{"formula": "monoclinic AlBN2", "sg": "Cm, no. 8", "case": "-1.6% biaxial strain in the (100) plane", "xc": "PBEsol", "cell parameter a [Å]": 5.667, "b-axis lattice constant [Å]": 2.670, "c-axis length [Å]": 4.753, "ρ_calc [g/cc]": 3.097, "mean nearest-neighbour distance [Å]": 1.577, "shortest B–neighbor distance in the first coordination shell [Å]": 1.491}
{"formula": "tetragonal LaNaS2", "sg": "I41/amd, no. 141", "case": "started as I41/amd", "xc": "PBE+D3(BJ)", "remark": "doubtful: it includes the strain energy of another functional's geometry", "heat of formation [eV atom⁻¹]": -2.0}